Calculated properties

N dangling bond (backed by two Si) near the interface of Si₃N₄ on the polar faces of GaN, 1.8 Å into the amorphous Si3N4 from interface 2, the N face, (000-1), of GaN against Si3N4, total charge +1, reaction: among the atoms of N-H + H on an anion, a step that breaks N-H, N-Si and N-H and forms N-H, N-Si and N-H by HISS (remark: one path at one site in one model; not checked against measurements) -> reaction energy -0.78 eV
tetragonal Pd₂Be in I4/mmm, J ∥ [100] on (001), single crystal, Fuchs-Sondheimer-type diffuse surfaces with p = 0 by r²SCAN + a Boltzmann size-effect model (remark: not checked against measurements; its bulk resistivity comes from a calculation that missed its lab check) -> ρ_film (5 nm, 295 K) 8.37 micro-ohm cm, ρ_film (10 nm, 295 K) 5.85 micro-ohm cm, ρ_film (20 nm, 295 K) 4.41 micro-ohm cm
amorphous SiO₂ surface with an OH density of 4.1 nm⁻², reaction O-H* + AlMe2(OiPr) → O-AlMe2* + iPrOH (AlMe2(OiPr) = isopropoxodimethylaluminium), 1.45 nm² supercell, gas pressure 10 Pa by transition-state theory on r²SCAN+rVV10 (remark: not checked against measurements; an upper limit; one patch of a glass that a learned potential made; the slab has a lower form) -> Arrhenius activation energy for desorption of the gaseous product at 250 °C 0.82 eV, log10 of the pre-exponential factor for product desorption in s⁻¹ at 250 °C 17.0, log10(k_des/s⁻¹) of the gaseous product at 250 °C 9.1
TiSi2 in Fddd, free-standing 1.07 nm thick (001) film, with a the shortest axis and c the longest, 5 atomic layers, with 5.1 F atoms/nm² adsorbed in an ordered layer on the top face, 300 K, current along [1-10] by PBEsol on rescaled r²SCAN geometries (remark: not checked against measurements) -> Sharvin conductance per width G_Sh/W at a Fermi-level offset of -0.2 eV 5.60 G₀/nm, Sharvin conductance per width G_Sh/W at a Fermi-level offset of -0.1 eV 4.66 G₀/nm, Sharvin conductance per width G_Sh/W at a Fermi-level offset of +0.1 eV 4.76 G₀/nm, Sharvin conductance per width G_Sh/W at a Fermi-level offset of +0.2 eV 5.86 G₀/nm
Si(100)-(2×1), with one NH2 and one H on each dimer, and every NH2 on the same side of the row, reaction N-H* + ZrCl4 → N-ZrCl3* + HCl (first ligand exchange), 1.18 nm² cell by HSE06-D3(BJ)//r²SCAN+rVV10 with a ωB97M-V cluster correction (remark: not checked against measurements) -> energy of adsorption of the unreacted species (exothermic taken as negative) -2.08 eV, energy of the separated products relative to the separated reactants -0.22 eV, net energy change for adsorption plus surface reaction, starting from separated reactants and excluding product desorption -0.77 eV, desorption energy of the gaseous byproduct 0.54 eV
bare Mo(110), bis(cyclopentadienyl)dihydridomolybdenum adsorbed on a full inhibitor layer of acetic acid (bound by AcOH → C2H3O* + O* + ½ H2; 3.9 per nm²), less one molecule per cell,, 1.54 nm² cell, gas at 10 Pa by transition-state theory on optB88-vdW//r²SCAN+rVV10 (remark: not checked against measurements; with estimated vibrations) -> base-10 logarithm of the equilibrium fractional coverage of the intact adsorbate at 250 °C, without reactions -0.8
aqueous oxidation of the Si-Si bond of Si(SiH3)F2-SiH3 (a cluster model of silicon) by H2O2 with H3O⁺, 3 extra explicit H2O, preassociated etchant at 1 mol/L, multistep oxidation by r²SCAN-D4/SMD//B3LYP-D4 (remark: this method missed its lab check) -> activation free energy at 25 °C (largest rise from the reactants or any earlier minimum) 44.0 kJ/mol, log10 of the pseudo-first-order Eyring rate constant per bond in s⁻¹ at 25 °C and 1 mol/L preassociated etchant 5.1
NH3 adsorbed on Mo/N-terminated β-Mo2N(001) by r²SCAN+rVV10//rev-vdW-DF2 (remark: the same calculation in rev-vdW-DF2 missed its lab check; the program warned about an electronic state) -> adsorbate binding energy (negative = attractive) -1.35 eV
aqueous equilibrium [MoO3(OH)]⁻ + C2H4O3 ⇌ [MoO2(C2H2O3)(OH)(H2O)]⁻, ligand, in any protonation state: glycolate by ωB97M-V/SMD//B3LYP-D4 with no outer waters (remark: not checked against measurements, and ωB97M-V/SMD's mean absolute error on binding constants is 8.1 log units) -> log K at 25 °C 1.7, ΔG°_rxn(25 °C) -10.0 kJ/mol
single gas-phase pair of neutral F atoms, lowest-lying state found, classical elastic scattering, repulsive part of the interaction, vs. relative kinetic energy by scalar-relativistic MP2 (remark: not checked against measurements; less sure, as one determinant describes the pair poorly) -> diffusion cross section at 300 eV 0.804 Å², diffusion cross section at 1000 eV 0.354 Å², diffusion cross section at 3000 eV 0.128 Å²
gas-phase ion-pair formation e⁻ + ZrCl3(OtBu) → ZrCl2(OtBu)⁺ + Cl⁻ + e⁻ by B2GP-PLYP-D3(BJ)//ωB97X-D3(BJ) (remark: not checked against measurements) -> thermodynamic threshold energy at 0 K 8.44 eV
amorphous InZnO_x (In/Zn = 1/3), H atom (neighbours Zn at 1.65 Å (which has 3 O); nearest O at 2.73 and 2.78 Å) at an O vacancy holding one H (charge 0; as H on metal; the missing O was bonded to 2 In and 2 Zn; nearest metals Zn at 2.0 Å, In at 2.1 Å, In at 2.4 Å, Zn at 3.0 Å and Zn at 3.1 Å) by r2SCAN (remark: a learned potential made the glass; this form is never the stable one in HSE06) -> s-like net spin within the atom's PAW radius 0.029 electrons
freestanding (011)-oriented ZrO₂ thin film 8 cation layers thick, cut from the ferroelectric orthorhombic Pca2_1 phase, polarization along the c axis, (1×2) surface cell, 1 O²⁻ added to the positive side and 1 removed from the negative side per 76 Å² by PBEsol on r²SCAN+rVV10 geometries (remark: not checked against measurements; rough, as the bare film leaves this phase) -> surface charge-pair formation energy E_f with respect to the clean film (per pair, negative when favoured) 2.535 eV
InGaZnO₄ in the amorphous phase, O atom (bonded to 1 In, 2 Ga and 1 Zn; 4.00 Å from the defect) at interstitial H (charge -1; as a hydroxyl; nearest metals Zn at 2.3 Å, Ga at 2.3 Å, Ga at 2.5 Å, Ga at 2.6 Å and Zn at 2.9 Å) by r2SCAN (remark: such values missed their lab check; a learned potential made the glass; it may ionize in a larger cell; metals trap two of the electrons, and in HSE06 such forms are almost never as stable as charge +1) -> C_Q (e²qQ/h) of ¹⁷O -3.90 MHz, EFG asymmetry parameter η 0.77
3C-SiC in F4̄3m, F atom occupying a C lattice site (F_C), charge +3, defect conc. 1E20 cm-3, w/o free-carrier scattering by r²SCAN + T-matrix and Boltzmann transport (remark: this method missed its lab check on dopants that give free carriers; the defect's scattering is probably a little low; rough, as a distortion around the defect is nearly unstable) -> ⟨τ_ph-def⁻¹⟩ at 2 THz (IFC perturbation only) 1.1 ns⁻¹, ⟨τ_ph-def⁻¹⟩ at 3 THz (IFC perturbation only) 12 ns⁻¹, ⟨τ_ph-def⁻¹⟩ at 4 THz (IFC perturbation only) 310 ns⁻¹, ⟨τ_ph-def⁻¹⟩ at 6 THz (IFC perturbation only) 97 ns⁻¹, ⟨τ_ph-def⁻¹⟩ at 8 THz (IFC perturbation only) 63 ns⁻¹, ⟨τ_ph-def⁻¹⟩ at 12 THz (IFC perturbation only) 73 ns⁻¹
hydrogenated amorphous silicon nitride (SiN:H) with 20% H (modelled as Si44N62H26), reaction Si-H + H2S → Si-SH + H2 of one molecule with one Si-H bond, at one 1.47 Å bond picked for a low transition state, with the attacked Si bonded to 1 H and 3 N, and the leaving H to 1 Si by rev-vdW-DF2 on r²SCAN+rVV10 geometries (remark: barely checked against measurements; the glass is a bond-switching model; other bonds change too; probably about 0.2 eV too low, to judge by coupled cluster on molecules) -> TS energy (relative to the isolated molecule and bare glass) 1.30 eV, activation energy E_a from the lowest-energy pre-reaction state at the bond 2.05 eV
rutile SnO₂ in P4₂/mnm, Ga atom occupying a Sn lattice site (Ga_Sn), most stable configuration of each charge state by DD-r²SCAN (remark: the supercell may bias an open shell's anisotropy; not checked against measurements) -> lowest eigenvalue of the elastic dipole tensor in charge state 0 (positive for lattice expansion) -10.2 eV, middle principal value of the elastic dipole tensor P_ij at q = 0 (positive = expands the crystal) -6.7 eV, largest eigenvalue of the defect force-dipole tensor at charge 0 (positive when the defect expands the lattice) 2.6 eV
gas-phase reaction e + SiFBrI₂ → SiFBrI + I⁺ + 2e by B2GP-PLYP-D3(BJ)//ωB97X-D3(BJ) (remark: not checked against measurements) -> thermodynamic threshold energy at 0 K 13.29 eV
bixbyite-structure In₂O₃(111) surface hydroxylated with 3.4 bridge-bonded OH per nm², reaction O-H* + Sn(iPr)(NMe2)3 → O-Sn(iPr)(NMe2)2* + HNMe2 (first ligand exchange), cell cross-section 1.78 nm² parallel to the surface by rev-vdW-DF2//r²SCAN+rVV10 (remark: not checked against measurements) -> precursor-state adsorption energy before reaction (negative = bound) -1.40 eV, overall reaction energy, from separated reactants to separated products -0.72 eV, reaction energy at the most stable site found, from separated reactants to separated products -1.59 eV, E_rxn with the gaseous product still adsorbed, relative to the separated reactants -1.43 eV, desorption energy E_des (gaseous product) 0.71 eV
P21/c ZrO₂ co-doped with 6.25% La and 3.12% Ce on the cation sublattice, charge-compensated by vacancies on 1.56% of O sites, zero stress, one Zr₂₉La₂CeO₆₃ special quasirandom structure (SQS) by PBEsol -> orientationally averaged static dielectric constant, clamped cell 22.3, minimum principal value of the static relative permittivity tensor at fixed strain 18.7, intermediate principal component of the static permittivity tensor (clamped) 23.3, highest principal static relative permittivity at constant strain 24.9
atomic Cl on the Ru(0001) surface, 1.7 Cl atoms/nm², most stable site by rev-vdW-DF2 -> lowest of the three vibrational frequencies of Cl (host atoms fixed) 121 cm-1, second lowest of the three Cl normal-mode frequencies in a rigid host 129 cm-1, Cl vib. freq. (fixed host, max. of 3 modes) 247 cm-1
amorphous Ta₂O₅ surface with an OH density of 4.7 nm⁻², reaction MoCl5 → MoCl4* + Cl* at a full inhibitor layer of ethanol (bound by EtOH + OH* → C2H5O* + H2O; 4.7 per nm²), less one molecule per cell,, cell footprint 1.27 nm² by HSE06-D3(BJ)//r²SCAN+rVV10 (remark: not checked against measurements; from a constrained structure, not a true saddle; one patch of a glass that a learned potential made; the slab has a lower form) -> saddle-point energy relative to the isolated reactants -0.06 eV, reaction barrier from the adsorbed state 1.21 eV
amorphous Si₂N₂O (1.7 NH₂/nm², 3.4 OH/nm², 3.4 NH/nm²), BCl3 adsorbed, cell footprint 1.18 nm² by transition-state theory on r²SCAN+rVV10 (remark: not checked against measurements; includes a surface proton's move; one patch of a glass that a learned potential made; the slab has a lower form) -> Arrhenius activation energy for molecular desorption (250 °C) 1.47 eV, log10 A (s⁻¹), molecular desorption, 250 °C 17.9, log10[k_des,mol (s⁻¹)] at 150 °C 0.4, log10[k_des,mol (s⁻¹)] at 250 °C 3.7, log10[k_des,mol (s⁻¹)] at 350 °C 6.0, log10[k_des,mol (s⁻¹)] at 450 °C 7.6
substitutional Pb at the Σ5(210)[001] symmetric tilt grain boundary in fcc Cu, Pb at one atom per 0.14 nm² of GB, loading along the GB normal at 0 K, no Poisson relaxation, 30-site bicrystal cell, narrowest dimension 3.6 Å, GB separation 12 Å, strain from clean bicrystal length L_0, σ > 0 in tension by PBEsol (remark: not fully relaxed) -> tensile stress at 23.25% strain 6.2 GPa, tensile stress at 24% strain 7.1 GPa
baddeleyite-type HfO₂, As atom occupying a Hf lattice site (As_Hf), total spin moment of 0 μB in the +1 charge state and 1 μB in the 0 charge state by HSE06 (remark: one charge is never the lowest (negative U); such values missed their lab check) -> PL band width W(0 K) for electron capture by the +1 state 0.56 eV
originally bare GaN(101̄0) in which 3.0 N per nm² were replaced by 3 Cl apiece, simulation cell with a 0.99 nm² cross-section parallel to the surface by RPBE//r²SCAN+rVV10 (remark: a rebuilt layer, which a real surface needn't reach) -> shift of the vacuum level from the unmodified surface, relative to the potential deep in the slab 1.05 eV
vacant O site near the boundary between non-crystalline HfO₂ and non-crystalline InGa₃Zn₂O₈, 6.3 Å from interface 1 in a-InGa₃Zn₂O₈, coordinated by 2 Ga and 1 In, E_F at the a-InGa₃Zn₂O₈ VBM, chemical potential referenced to O₂ molecules by r2SCAN (remark: one site in one model; a nearby site is lower; a lower state of another sort isn't counted; a lower structure may be missing; not checked against measurements) -> formation energy of the defect with charge q = +2 1.51 eV
amorphous InGaO_x (In/Ga = 3/1), O atom (bonded to 2 In and 1 Ga; 1.70 Å from the defect) at an O vacancy holding two H (charge +2; as one H on metal and a hydroxyl; the missing O was bonded to 1 In and 2 Ga; nearest metals Ga at 1.7 Å, Ga at 2.2 Å, In at 2.4 Å, In at 3.2 Å and Ga at 3.4 Å) by HSE06 on r²SCAN geometries (remark: such values missed their lab check; a learned potential made the glass; includes a lasting rearrangement of the glass; the sign means little, as η is near 1) -> C_Q (e²qQ/h) of ¹⁷O -2.59 MHz
one Mg atom on free-standing monolayer 1T-HfSe2 with one Se vacancy in the upper face by RPBE on r²SCAN+rVV10 geometries (remark: the same calculation in r2SCAN+rVV10 missed its lab check; may not be converged) -> saddle-point energy for passing through, measured from the free-atom limit 1.28 eV, energy of the penetration transition state referenced to the adatom on the pristine sheet 2.07 eV
gas-phase electron–GeH₃Br collision process yielding the GeH₂Br⁺ fragment ion, a neutral H atom and 2 free electrons by ωB97M-V//ωB97X-D3(BJ) (remark: not checked against measurements) -> thermodynamic threshold energy at 0 K 11.29 eV
O vacancy with Mg in place of Hf beside it near the interface of amorphous HfO2 on amorphous InGaZnO4, z = 0.0 Å into amorphous HfO₂, with z = 0 at interface 1 by HISS (remark: one site in one model; shallow levels aren't counted; includes a wider rearrangement of the stack) -> lowest-formation-energy charge state across the whole amorphous InGaZnO₄ band gap 0.00 e
Al on N's site in a stack of amorphous HfO2 between TiN(001) electrodes with 5.2 more O per nm², 0.7 Å from the electrode's outer plane at interface 1, at a site bonded to 1 Hf + 5 Ti, 8.6×10¹³ per cm² by r2SCAN (remark: one site in one model; the defect moves or rebonds away from this site; includes another atom's leaving its site; includes a wider rearrangement of the stack; only its sign was checked against measurements) -> ΔΦ_e, positive for increasing effective work function -0.60 eV